Crystal & Space group & System & Theory & Remark & Result \\
\hline
TiNiAl2 & Cmcm & with the lattice vectors of ScNiAl2 & LDA & - & electronic density of states near the Fermi level (within about 0.2 eV) 0.680 states/eV per atom \\
TiMoGe2 & Imm2 & - & vdW-DF-cx & - & electronic density of states near the Fermi level (within about 0.2 eV) 0.724 states/eV per atom; average electron speed at the Fermi level 3.718 10⁵ m/s \\
SnCd3SSe3 & R3m & - & r2SCAN & - & electronic density of states near the Fermi level (within about 0.2 eV) 0.101 states/eV per atom \\
VAgSi2 & P4/mmm & - & HISS+SOC & - & electronic density of states near the Fermi level (within about 0.2 eV) 0.308 states/eV per atom \\
CrNi5 & Cmmm & with the lattice vectors of WNi5 & OFR2 & - & electronic density of states near the Fermi level (within about 0.2 eV) 1.446 states/eV per atom; spin polarization around the Fermi energy 2.45 %; largest local magnetic moment (spin contribution) 2.321 Bohr magnetons \\
Na4Zn & I4/mmm & - & HSE06 & doubtful & electronic density of states near the Fermi level (within about 0.2 eV) 0.482 states/eV per atom \\
VCr3B2 & Fmm2 & uniaxial [001] strain of +1.6%, laterally clamped & WC & - & electronic density of states near the Fermi level (within about 0.2 eV) 0.837 states/eV per atom \\
HfV4 & C2/m & with the lattice vectors of HfNb4 & PBEsol & - & electronic density of states near the Fermi level (within about 0.2 eV) 1.848 states/eV per atom \\
ScAuZn2 & Fm-3m & - & HSE06 & - & electronic density of states near the Fermi level (within about 0.2 eV) 0.242 states/eV per atom; average electron speed at the Fermi level 7.901 10⁵ m/s \\
TaCu3 & P-6m2 & - & r2SCAN & - & electronic density of states near the Fermi level (within about 0.2 eV) 0.499 states/eV per atom; average electron speed at the Fermi level 5.757 10⁵ m/s; ħω_p (directional average) 6.299 eV; ab-plane unscreened plasma frequency 6.787 eV; Drude plasma energy ħω_p along the c axis 5.188 eV; direction-averaged ρλ 8.605 10⁻¹⁶ Ω m² \\
AlCu & P6/mmm & -1.2% [1-100] uniaxial strain & AM05 & - & electronic density of states near the Fermi level (within about 0.2 eV) 0.304 states/eV per atom; E_strain 0.832 meV atom⁻¹; stress along the uniaxial loading direction (positive for tension) -1.432 GPa \\
Sc3Al & I4/mmm & with the lattice vectors of Sc3Ga & OFR2 & - & electronic density of states near the Fermi level (within about 0.2 eV) 1.023 states/eV per atom; average electron speed at the Fermi level 1.762 10⁵ m/s \\
LaRhP & I4_1md & - & HSE06 & - & electronic density of states near the Fermi level (within about 0.2 eV) 0.398 states/eV per atom \\
LaPd2Al & Pmmn & - & PBEsol & doubtful & electronic density of states near the Fermi level (within about 0.2 eV) 0.524 states/eV per atom \\
Zr3TaC & Pm-3m & on the lattice of Ti3TaC & HSE06 & - & electronic density of states near the Fermi level (within about 0.2 eV) 0.540 states/eV per atom \\
Ta2SiC & Imm2 & on the lattice of W2SiC & PBEsol & - & electronic density of states near the Fermi level (within about 0.2 eV) 0.311 states/eV per atom; average electron speed at the Fermi level 3.644 10⁵ m/s \\
La2Rh3Ni & R-3m & - & HSE06 & - & electronic density of states near the Fermi level (within about 0.2 eV) 0.440 states/eV per atom; Voigt–Reuss–Hill shear modulus 41.43 GPa; Hill-averaged Young's modulus 113.0 GPa; elastic constant C11 202.6 GPa; elastic constant C12 102.6 GPa; elastic constant C13 102.8 GPa \\
aluminum diboride & P6/mmm & - & HISS & - & electronic density of states near the Fermi level (within about 0.2 eV) 0.101 states/eV per atom \\
In3GaAs2Bi2 & Pmm2 & on the lattice of In3GaAs2Sb2 & AM05 & - & electronic density of states near the Fermi level (within about 0.2 eV) 0.051 states/eV per atom \\
Sr6AsN & C2/m & -3% [100] uniaxial strain & r²SCAN+D3(BJ)-ATM & - & electronic density of states near the Fermi level (within about 0.2 eV) 0.764 states/eV per atom; E_strain 3.741 meV atom⁻¹; stress along the uniaxial loading direction (positive for tension) -0.912 GPa \\
HfMo2N & Cmmm & - & r2SCAN & - & electronic density of states near the Fermi level (within about 0.2 eV) 0.721 states/eV per atom; average electron speed at the Fermi level 3.720 10⁵ m/s; ħω_p (directional average) 5.174 eV; direction-averaged ρλ 8.858 10⁻¹⁶ Ω m² \\
Pd2AgSn & P4/mmm & with the lattice vectors of Au2AgSn & LDA & - & electronic density of states near the Fermi level (within about 0.2 eV) 0.421 states/eV per atom \\
A15 Nb3Si & Pm-3n & -0.5% uniaxial strain along [110] & MS-PBEl & - & electronic density of states near the Fermi level (within about 0.2 eV) 1.293 states/eV per atom; E_strain 0.281 meV atom⁻¹; stress along the uniaxial loading direction (positive for tension) -0.963 GPa \\
Co2AlGe2 & P-3m1 & - & HSE12s+SOC & - & electronic density of states near the Fermi level (within about 0.2 eV) 0.247 states/eV per atom \\